FeSi-type AlPt, substitutional indium impurity at the platinum site, site fraction 1/16 by r²SCAN → a-axis length 4.913 Å, mean dopant–neighbour distance over the 7 closest atoms 2.806 Å, relative change in volume per atom 2.153 %
La6BiAs3Te2 (P-1), K substituting for La (next to 3 As, 2 Bi and 1 Te), 1 in 18 by r²SCAN → a-axis length 4.495 Å, b-axis lattice constant 9.101 Å, cell length c 10.13 Å, mean dopant–neighbour distance over the 6 closest atoms 3.303 Å, relative change in volume per atom 0.979 %
Fe3PtB4 (Imm2) by GGA-PBEsol → a-axis length 3.012 Å, b-axis lattice constant 2.983 Å, cell length c 15.13 Å, ρ_calc 9.914 g/cm³, average nearest-neighbor distance 1.975 Å, average distance from Pt to its 7 nearest neighbors 2.272 Å
SnPdY (P31m), substitutional nickel impurity at the palladium site (next to 6 Sn and 3 Y), site fraction 1/9 by r²SCAN → a-axis length 7.482 Å, cell length c 3.987 Å, mean dopant–neighbour distance over the 9 closest atoms 2.813 Å, relative change in volume per atom -1.099 %
AlCr3Hf2 (R-3m), substitutional germanium impurity at the aluminum site, site fraction 1/4 by r²SCAN → a-axis length 4.928 Å, cell length c 12.91 Å, mean dopant–neighbour distance over the 12 closest atoms 2.743 Å, relative change in volume per atom -0.464 %
wurtzite-kesterite ZnAg2SiS4, substitutional germanium impurity at the silicon site, site fraction 1/4 by HSE → a-axis length 6.456 Å, b-axis lattice constant 6.626 Å, cell length c 10.24 Å, mean dopant–neighbour distance over the 4 closest atoms 2.224 Å, relative change in volume per atom 0.840 %
Ge3Si4C3 (Cm) by r²SCAN → a-axis length 11.55 Å, b-axis lattice constant 3.401 Å, cell length c 8.658 Å
TiTe (P4/nmm) by r2SCAN+D3(BJ) → a-axis length 3.559 Å, cell length c 7.020 Å